Simulation summary

BaSi4O9 (C2); DFT-PBEsol; volume per atom: 11.3 Å³ per atom
K<sub>2</sub>MgGeO<sub>4</sub> (I-4); vdW-DF-C09; volume per atom: 15.3 Å³ per atom